[harmonic transition-state theory on optB88-vdW//rev-vdW-DF2] SiH3Cl(ads) → SiH2Cl(ads) + H(ads) on Mo3Si(110) (Si termination, I precoverage 5.9 nm⁻²), supercell area of 1.35 nm² (remark: the same calculation in rev-vdW-DF2 missed its lab check on clean surfaces' barriers; the layer rearranges into a higher form than its reference, and a lower one may exist; getting through the layer probably has a higher barrier): log10(k1/s⁻¹), forward step, T = 200 °C = 1.8, log10(k1/s⁻¹), forward step, T = 300 °C = 3.4, log10(k1/s⁻¹), forward step, T = 400 °C = 4.5, log10 kb (s⁻¹ per site, unit coverages) at 300 °C = 12.3, log10 of the reactive sticking coefficient at 300 °C, neglecting site blocking by the layer = -9.0
[DD-RSH-CAM] Al7BN8 (Cm), Pt on B's site, an ordered alloy (remark: a charge may not be stable): highest stable charge state = 3 e
[HSE06-D3(BJ)//r2SCAN+rVV10] clean Si(001)-2×1, with its top two layers of Ge, reaction SiH4(g) → SiH3* + H* (dissociative adsorption) at the two atoms of one dimer (bare Ge and bare Ge), 2.36 nm² cell (remark: r2SCAN+rVV10 missed its lab check on barriers): barrier height referenced to the adsorbed state = 0.80 eV, overall barrier height, largest energy difference between any state and a later, higher one = 0.80 eV
[r²SCAN] amorphous phase of In-Ga-Zn-O with 1:1:2 cation stoichiometry, Zn atom (neighbours O at 1.86, 1.86 and 1.87 Å; nearest metal Zn at 2.93 Å; 2.38 Å from the defect) at an O vacancy (charge +2; the missing O was bonded to 1 Ga and 2 Zn; nearest metals Zn at 2.4 Å, Zn at 2.5 Å, Ga at 3.0 Å, Zn at 3.1 Å and Ga at 3.3 Å) (remark: such values missed their lab check; a learned potential made the glass): ⁶⁷Zn NMR quadrupolar coupling parameter C_Q = 61.5 MHz, asymmetry parameter of the nuclear quadrupole interaction = 0.05
[GGA-PBEsol] OH-covered monoclinic HfO2(-111) (2.3 terminal OH nm⁻², 2.3 bridging OH nm⁻²), band of the wag of CH2 bonded to C and Si (mixed with the rock of CH3 bonded to C; one mode per cell) at the reacting site after the step O-H* + Si(nPr)Cl3 → O-Si(nPr)Cl2* + HCl, 1.3 nm² surface cell (remark: not checked against measurements; the product may have lower forms): surface-normal component of the infrared intensity per cell = 1.3 km/mol
[r²SCAN] amorphous phase of In-Ga-Zn-O with 2:1:1 cation stoichiometry, In atom (bonded to 5 O and 1 H; to 5 O without the defect; 1.98 Å from the defect) at an O vacancy holding one H (charge -1; as H on metal; the missing O was bonded to 1 In, 1 Ga and 1 Zn; nearest metals Ga at 1.5 Å, In at 1.8 Å, Zn at 2.1 Å, In at 3.6 Å and In at 3.6 Å) (remark: not checked against measurements; a learned potential made the glass; it may ionize in a larger cell; metals trap two of the electrons, and in HSE06 such forms are almost never as stable as charge +1; without the cell's charged background, about 0.2 eV higher per unit of positive charge; with the core hole its sign may differ): initial-state contribution to the In 1s binding energy shift from the average over In atoms in the defect-free film = -0.23 eV, defect-induced initial-state shift in the In 1s binding energy of the same atom = -0.20 eV
[DD-RSH-CAM] Si2CN4 (Aea2), vanadium (V, which isn't a vacancy) on C's site: shortest V–N bond length, q = +2 = 1.68 Å, displacement of V from the lattice site in charge state +2 = 1.28 Å, shortest V–N bond length, q = +1 = 1.60 Å, displacement of V from the lattice site in charge state +1 = 1.12 Å, shortest V–N bond length, q = 0 = 1.65 Å, displacement of V from the lattice site in charge state 0 = 1.10 Å
[r²SCAN] amorphous phase of In-Ga-Zn-O with 5:1:6 cation stoichiometry, O atom (bonded to 1 In and 2 Zn; 3.53 Å from the defect) at interstitial H (charge -1; as a hydroxyl; nearest metals Zn at 2.5 Å, Zn at 2.6 Å, Ga at 2.6 Å, Zn at 2.7 Å and Zn at 3.0 Å) (remark: such values missed their lab check; a learned potential made the glass; it may ionize in a larger cell; metals trap two of the electrons, and in HSE06 such forms are almost never as stable as charge +1; includes a lasting rearrangement of the glass): NQCC C_Q for ¹⁷O = 4.90 MHz, asymmetry parameter of the nuclear quadrupole interaction = 0.59
[r²SCAN] SrF2 (strontium fluoride) (Fm-3m, no. 225), cleavage on the (111) plane, fluorite structure, cleaved between atomic layers 1.67 Å apart, both surfaces F-terminated (remark: not checked against measurements): relaxed work of separation W_sep in the 1×1 surface cell (both surfaces combined) = 0.881 J m-2, unrelaxed work of separation (both surfaces combined) = 0.888 J m-2, critical cleavage stress σc for rigid separation = 7.82 GPa, opening δ at σ_max = 0.41 Å, ideal work of separation per severed bond (no relaxation) = 0.16 eV
[a mean-field microkinetic model on optB88-vdW//rev-vdW-DF2 (worse than guessing on published processes)] thermal ALD of TiSi on Si-terminated TiSi(210) (axes b < c < a) from Ti(C6H6)2, then SiCl4, then H2, doses: 10 Pa for 2 s then 100 Pa for 10 s then 100 Pa for 10 s, with 5 s purges (remark: this model missed its lab check; the model has no sink for the precursor's carbon, so any that stays limits growth; some by-products' volatility is assumed; near this end, the deposit may be partly another silicide or the metal): ALD window start temperature (temperature scan 50 to 400 °C) = 400 °C
[HSE] wurtzite AlN (P63mc, no. 186), Be–Si complex (BeAl–SiAl), charge +1, spin 1/2, about Cs symmetry, nucleus: N with 4 Al at 1.89 to 1.90 Å, 2.89 Å from the atom with the most spin, mean of 2 alike: ¹⁴N Fermi contact hyperfine constant = 3.50 MHz, ¹⁴N anisotropic hyperfine constant b (A∥ = a + 2b) = 2.48 MHz, e²Qq/h (¹⁴N) = 0.21 MHz, nuclear quadrupole coupling asymmetry η = 0.45, spin density integrated over the atom's Voronoi cell = 0.043 electrons, s-orbital spin population in the atom's PAW sphere = 0.002 electrons
[HSE06 on r2SCAN geometries] amorphous oxide of Ga and Zn in the atomic ratio 5:1, O atom (bonded to 2 Ga; to 3 Ga without the defect; 2.43 Å from the defect) at an O vacancy (charge 0; the missing O was bonded to 3 Ga; nearest metals Ga at 1.5 Å, Ga at 1.5 Å, Ga at 2.4 Å, Ga at 2.9 Å and Ga at 3.3 Å) (remark: such values missed their lab check; a learned potential made the glass; the sign means little, as η is near 1): NQCC C_Q for ¹⁷O = 5.17 MHz
[RPBE-D3//r2SCAN+rVV10] pyridine adsorbed on 4H-SiC(000-1), with one H on each top C atom, molecular adsorption, coverage 1.02 nm⁻² (remark: not checked against measurements): adsorbate binding energy Eb (more negative = stronger binding) = -0.45 eV
[r²SCAN] a Si vacancy with added 4 H near the interface of Si2N2O on Si(001), 3.5 Å into the Si from interface 1 (remark: one site in one model; a broken-symmetry spin state; not checked against measurements): passivation energy gain relative to 4 free H atoms (positive = bound), for charge 0 both with and without the added atoms = 12.96 eV, Eb relative to 4 isolated H atoms (Eb > 0 if bound), EF at the valence band maximum of Si = 12.96 eV, E_bind (positive = bound) referenced to 4 H atoms in vacuum, EF = (E_VBM + E_CBM)/2 of Si = 12.96 eV
[a mean-field microkinetic model on r2SCAN+rVV10//rev-vdW-DF2 (worse than guessing on published processes)] thermal ALD of ScSi on Sc/Si-terminated ScSi(010) (axes c < a < b) from ScCp3, then Si3H8, doses: 10 Pa for 2 s then 100 Pa for 10 s, with 5 s purges (remark: this model missed its lab check; the model has no silicide that is richer in Si; the precursor already loosens a ligand as it lands; the model has no sink for the precursor's carbon, so any that stays limits growth; no growth of ScSi, with solid SiC favoured; that may be false, as this functional puts deposition too far uphill): net growth per cycle (GPC) of Sc at 200 °C = 0.00 atoms/nm², net growth per cycle (GPC) of Sc at 300 °C = 0.00 atoms/nm², net growth per cycle (GPC) of Sc at 400 °C = 0.00 atoms/nm²
[LAK on r2SCAN geometries] amorphous In-Ga-Zn oxide (In:Ga:Zn = 2:1:3), Zn atom (bonded to 4 O; 3.25 Å from the defect) at interstitial H (charge +1; as a hydroxyl; nearest metals In at 2.5 Å, Zn at 2.6 Å, In at 2.6 Å, Zn at 2.7 Å and Zn at 2.8 Å) (remark: such values missed their lab check; a learned potential made the glass): ⁶⁷Zn NMR quadrupolar coupling parameter C_Q = -21.7 MHz